First-principles data

monoclinic ZrO2 (P21/c), Cd on Zr's site
functional: r2SCAN meta-GGA
Cd–O nearest-neighbour bond length for charge -1: 2.15 Å
displacement of Cd from the lattice site in charge state -1: 0.07 Å

ZnInGaO₄ (zinc indium gallium oxide) (R3m, #160), substitutional Cd on the Zn site (CdZn)
functional: HSE06 hybrid DFT
remark: this charge state isn't settled
Cd–O nearest-neighbour bond length for charge +1: 2.09 Å
displacement of Cd from the lattice site in charge state +1: 0.06 Å
Cd–O nearest-neighbour bond length for charge 0: 2.11 Å
displacement of Cd from the lattice site in charge state 0: 0.01 Å